DFT results

We ran r²SCAN on the (51$\bar{3}$) face of Ba$_{2}$Cu$_{2}$HfSe$_{5}$ (barium copper hafnium selenide) (space group #12) and found that its surface energy is 0.37 J/m².